formula & symmetry & system & theory & result \\
\hline
MoPbSn & Ima2, orthorhombic & - & r2SCAN & cell volume per atom 21.8 Å³/atom \\
Ca3S2Se & P-3m1 & -3.6% biaxial strain in the (10-10) plane & PBEsol & E_strained − E_unstrained 24.24 meV/atom; average in-plane stress (tensile positive) -4.740 GPa \\
Hf3Si5 & P-62m, hexagonal & - & LAK & DOS within ~0.2 eV of E_F 0.456 states/eV per atom \\
CInOSc & P63mc, hexagonal & - & PBEsol & elastic stiffness c13 87.09 GPa; elastic stiffness c33 284.6 GPa; elastic stiffness c44 49.10 GPa; polycrystalline Poisson's ratio ν (Hill average) 0.288; polycrystalline longitudinal sound velocity 6.578 km/s; polycrystalline transverse sound velocity 3.588 km/s \\